1. monoclinic ordered Sr0.5Ca0.5Hg2 (Cm): optB88-vdW (remark: doubtful: it includes the strain energy of another functional's geometry) energy relative to the composition-weighted average of CaHg2 and SrHg2 in their Imma forms 11.75 meV atom⁻¹